Calculated properties

RPBE on rescaled rev-vdW-DF2 geometries predicts that substitutional Ti at the Pt site 1.0 Å below the Si-terminated PtSi(011) surface (c > a > b cell setting) (remark: the same calculation in rev-vdW-DF2 missed its lab check on pure metals) has a substitutional energy of Ti at the Pt site (μ_Ti and μ_Pt from the pure solids) of 0.70 eV and a solute segregation energy (zero at the corresponding site 4.0 Å deep, negative where this site is more stable) of 0.34 eV.
a mean-field microkinetic model on rev-vdW-DF2 (worse than guessing on published processes) gives thermal ALD of molybdenum films on Mo(110) from MoBr4, with SiH4 as the second reactant (doses: 10 Pa for 2 s then 100 Pa for 10 s, with 5 s purges) (remark: this model missed its lab check; some by-products' volatility is assumed; by-products leave only because the model's crowding weakens their binding; self-limited growth, with solid MoSi2 favoured) a net areal density of Mo atoms added per cycle at 100 °C of 0.16 atoms/nm² and a net areal density of Mo atoms added per cycle at 200 °C of 3.6 atoms/nm².
transition-state theory with Eckart tunneling on PBE0-D3(BJ)//ωB97X-D3(BJ) predicts that the gas-phase oxidative addition of HCl to RhCl3 to form RhHCl4 (remark: the same calculation in ωB97M-V missed its lab check on rates; a ground state's spin is unsure; needs a change of spin, so may be far slower; may be far slower at low pressure; a path in another spin may be far faster) has a log10 of the HPL rate coefficient (cm³ molecule⁻¹ s⁻¹) on the triplet PES at 100 °C of -23.7, a log10 of the HPL rate coefficient (cm³ molecule⁻¹ s⁻¹) on the triplet PES at 200 °C of -21.3, a log10 of the HPL rate coefficient (cm³ molecule⁻¹ s⁻¹) on the triplet PES at 300 °C of -19.6 and a log10 of the HPL rate coefficient (cm³ molecule⁻¹ s⁻¹) on the triplet PES at 400 °C of -18.4.
HSE06+rVV10 on r2SCAN+rVV10 geometries predicts that one W adatom on freestanding intact graphene with the in-plane lattice expanded by 6% biaxially (remark: not checked against measurements; assumes that the spin changes freely) has a through-sheet diffusion barrier from where the atom lands of 1.70 eV.
scalar-relativistic r2SCAN predicts that a free pair of neutral lithium and potassium atoms (most stable electronic state found, E = 0 for the dissociated atoms) (remark: not checked against measurements) has an interaction energy at a separation of 1.2 Å of 12.65 eV, an interaction energy at a separation of 1.3 Å of 8.878 eV, an interaction energy at a separation of 1.4 Å of 6.360 eV, an interaction energy at a separation of 1.5 Å of 4.669 eV, an interaction energy at a separation of 1.6 Å of 3.515 eV and an interaction energy at a separation of 1.8 Å of 2.104 eV.
DFT (PBEsol) gives wz-Ga0.75Sc0.25N with a cation-site Gd concentration of 8.33% (zero stress, one Ga32Sc12Gd4N48 SQS supercell, best unconstrained minimum-energy path found for switching 48 f.u.) (remark: not checked against measurements) an energy barrier for polarization reversal of 72.6 meV per formula unit.
r2SCAN+rVV10 gives the reaction [C2H2N3]* + MoO2Cl2 → Cl* + [C2H2N3]MoO2Cl* at a full inhibitor layer of 1,2,4-triazole (bound by triazole → C2H2N3* + ½ H2; 5.6 per nm²), less one molecule per cell, on bare TiN(100) slab (lateral cell area: 1.78 nm²) (remark: not checked against measurements) a transition-state level, with the zero of energy at the separated reactants of -0.85 eV and an activation barrier relative to the adsorbed state of 1.15 eV.
r2SCAN on r2SCAN+rVV10 geometries predicts that a surface Si atom (bonded to 3 Co and 3 Si, and to Co of the adsorbate; 0.1 Å above the adsorbate-free surface's top heavy atom) beside reacted Co2(CO)8 (split into 2 × C4CoO4 (on Co and Si)) on bare CoSi2(111), ending in a Si-Co-Si trilayer (coverage 0.91 per nm²) (remark: other products may be lower) has a Bader atomic charge q(Si) in the electronic ground state of 0.51 e and a final-state partial charge on Si from Bader analysis, including the charge of the core hole of -0.37 e.
rev-vdW-DF2 predicts that a 3-layer stack of α-In2Se3 (fourfold side down) in AbBcA BcCaB CaAbC stacking (stacking order: bottom → top, anions: uppercase) (remark: not checked against measurements; rough, as the gap is nearly or fully closed) has a binding energy per interface between layers of 18.12 meV Å⁻², an electrostatic potential jump from the vacuum below to the vacuum above of -2323.5 mV and an out-of-plane 2D polarization (positive upward) of -20.573 pC/m.
r2SCAN meta-GGA predicts that a Zn atom (neighbours O at 1.87, 1.91 and 1.99 Å; H at 1.74 Å; nearest metal Ga at 2.98 Å; 1.74 Å from the defect) at an O vacancy holding two H (charge +2; as one H on metal and a hydroxyl; the missing O was bonded to 2 In and 2 Zn; nearest metals Zn at 1.8 Å, In at 2.1 Å, In at 2.4 Å, Zn at 3.0 Å and Ga at 3.4 Å) in amorphous indium gallium zinc oxide with an atomic ratio of In:Ga:Zn = 1:1:2 (remark: such values missed their lab check; a learned potential made the glass; the sign means little, as η is near 1) has a ⁶⁷Zn C_Q of 19.5 MHz and an electric field gradient asymmetry parameter of 0.90.
RPBE on rescaled r2SCAN geometries predicts that cleavage fracture on (111) planes in cubic Al3Sc (scandium trialuminide) (#221) (L12 structure, cut between atomic planes 2.36 Å apart, with Al and Sc outermost on both sides) (remark: not checked against measurements) has a relaxed cleavage energy (sum over both faces, 1×1 cell) of 2.21 J m-2, an unrelaxed work of separation (both surfaces combined) of 2.34 J m-2 and a peak cohesive stress in unrelaxed cleavage, approximated by the stress at r2SCAN's peak-stress opening of 16.3 GPa.
r2SCAN+rVV10 gives the reaction OH(surface) + HCl(g) → Cl(surface) + H2O(g) on (0001) surface of 4H-polytype SiC after Cl displaces 6.1 OH per nm² from an adlayer of one OH on each top Si (lateral cell area of 0.98 nm²) (remark: this method missed its lab check on metals; on the hexagonally stacked one of this polytype's two terraces; the starting surface has a lower form) a mean energy of reaction for building up this coverage from zero of 0.48 eV and a mean energy change of the reaction on going from 3.1 nm⁻² to this coverage of 0.54 eV.
rev-vdW-DF2 predicts that CH2C(C)CH adsorbed on CN-precovered Ru(0001) with 3.9 CN per nm² (simulation cell of 1.02 nm² in the surface plane) has a sum of net atomic Bader charges over the adsorbate of -0.69 e, an adsorption-induced work function change of -0.24 eV and a highest harmonic vibrational frequency of the adsorbate of 3145 cm-1.
ωB97M-V/SMD//B3LYP-D4 predicts that the second intermediate in the aqueous cleavage of the Si-H bond of Si-H on the dimer of a nine-atom cage cut from Si(100) and capped with H (a cluster model of silicon) by F⁻ (3 further explicit waters, etchant at 1 mol/L, associative path; at this point: adduct) has a Si-H Wiberg bond order (bond to the leaving group) of 0.89, an IAO charge on the central Si atom of 0.37 e, an IAO charge q(H) of the leaving atom of -0.14 e and a Wiberg bond order of the new Si–F bond of 0.26.
r2SCAN meta-GGA gives an In atom (bonded to 5 O at 2.07 to 2.22 Å) in low-density amorphous structure of InGaZnO4 at 5.24 grams per cubic centimetre (quenched, defect-free, sample ID 8) (remark: such values missed their lab check, which had only other elements; a learned potential made the glass) a C_Q (e²qQ/h) of ¹¹⁵In of 250 MHz and an electric field gradient asymmetry parameter of 0.59.
r2SCAN-D4/SMD//B3LYP-D4 gives the aqueous cleavage of the Si-O bond of Si(OH)2-O in the ring Si(OH)2O(SiH2O)2 (a cluster model of strained SiO2) by HF with H3O⁺ (3 further explicit waters, etchant at 1 mol/L, its parts already together, associative path) (remark: this method missed its lab check) an overall free-energy barrier ΔG‡ (25 °C, largest climb from the reactants or any earlier minimum) of 60.9 kJ/mol and a log10 of the reaction rate per bond in 1/s from the Eyring equation at 25 °C with the preassociated etchant complex at 1 M of 2.1.
PBE0-D3(BJ)//ωB97X-D3(BJ) predicts that the gas-phase dissociative electron attachment e⁻ + SiMe3(NiPr2) → SiMe3 + NiPr2⁻ (remark: not checked against measurements) has a minimum energy thermochemically required for the reaction at 0 K of 3.08 eV.
r2SCAN meta-GGA predicts that the (101)[010] symmetric tilt grain boundary in θ-CuAl2 doped with interstitial fluorine (1.08 solutes per nm² of boundary) (remark: a lower structure of the clean boundary exists) has a minimum F-Al internuclear distance of 1.80 Å and an expansion normal to the boundary relative to the clean boundary of 0.08 Å.
r2SCAN on HSE06 geometries gives a boron vacancy (V_B) in c-boron nitride (charge -2, spin 1/2, about C3v symmetry, nucleus: B with 4 N at 1.52 to 1.59 Å, 1.52 Å from the atom with the most spin, mean of 3 alike) a ¹¹B quadrupolar coupling constant CQ of 0.57 MHz and a spin-up minus spin-down electron count in the atom's Voronoi cell of -0.009 electrons.
HSE06-D3//r2SCAN+rVV10 predicts that CO/rutile SnO2(110), hydroxylated (terminal OH: 4.7 nm⁻², bridging OH: 4.7 nm⁻²) (intact molecule, surface coverage 0.78 nm^-2) (remark: not checked against measurements; depends on the slab's thickness) has an E_ads (negative for stable adsorption) of -0.23 eV.
RPBE//r2SCAN+rVV10 gives the removal of one surface atom as H2O(g) on rearranged fluorinated β-Ga2O3(010) (terminal F and μ-F) + 5.8 adsorbed HF/nm² (lateral cell area of 1.37 nm²) (remark: not checked against measurements; a rebuilt layer, which a real surface needn't reach; an upper bound) a lowest removal energy found among the sites, with any ligands supplied by the surface of 0.76 eV.
RPBE on r2SCAN geometries predicts that vanadium on a ruthenium site at an antiphase domain boundary lying on (112) in cubic RuAl (ruthenium monoaluminide) (#221) (R = 1/2[11-1], after in-plane sliding away from the ideal structure) (remark: not checked against measurements; the guest's magnetic state differs between sites) has a ΔE_seg (site adjacent to the fault plane, nearest position, negative = segregation favored) of -1.159 eV.
ωB97M(2)//PBE0-D3(BJ) predicts that the gas-phase reaction Sc(SMe)3 → Sc(SMe)2 + SMe (remark: not checked against measurements) has an enthalpy of bond dissociation at 298 K of 365.3 kJ/mol.
CCSD(T)//ωB97X-D3(BJ) predicts that the gas-phase dissociation c-C4H8 → C4H7 (SMILES [CH]1CCC1) + H (parent molecule: cyclobutane) (remark: not checked against measurements) has a bond cleavage energy at 0 K of 4.22 eV.